## K2Au2SnS4 in P-1, on the r2SCAN+rVV10 structure
LAK results
calculated direct gap Eg^dir: 2.55 eV